compound & symmetry & case & method & result \\
\hline
L21 SnNbCo$_2$(100) surface & - & top layer half a layer of Co, then NbSn & r2SCAN & outward relaxation of surface Co atoms relative to the slab center -0.40 Å \\
Ba$_2$H$_3$I(10$\bar{1}$0) surface & P$\bar{3}$m1 & top layer half a layer of HI, then BaH & r2SCAN & outward relaxation of surface H atoms relative to the slab center -0.51 Å; outward relaxation of surface I atoms relative to the slab center -0.02 Å \\
barium nonahydridorhenate (BaReH$_9$) & P6$_3$/mmc & (10$\bar{1}$2) surface plane, top layer H, then 2 H and 2 H & r2SCAN & outward relaxation of surface H atoms relative to the slab center -0.14 Å \\
ZnS2 & Pa-3 & (100) surface, ending in S over Zn & r2SCAN & outward relaxation of surface S atoms relative to the slab center 0.09 Å \\